DFT results

We ran rev-vdW-DF2 on atomic nitrogen adsorbed on the aluminum-terminated (100) surface of RuAl (4 N* per cell, areal density 5.6 nm⁻², weakest-binding N at its minimum-energy site, other N* staying adsorbed) and found that its frequency ν of the softest of the three localized N modes with the host held fixed is 340 cm⁻¹, its middle of the three vibrational frequencies of N (host atoms fixed) is 395 cm⁻¹ and its largest of the three nitrogen vibration frequencies in the rigid-lattice approximation is 836 cm⁻¹. We ran rev-vdW-DF2 on Pt(111) with subsurface interstitial N (N: 2.1 at./nm², strongest-binding site ≤ 2.15 Å deep) and found that its frequency ν of the softest of the three localized N modes with the host held fixed is 450 cm⁻¹, its middle of the three vibrational frequencies of N (host atoms fixed) is 652 cm⁻¹ and its largest of the three nitrogen vibration frequencies in the rigid-lattice approximation is 653 cm⁻¹.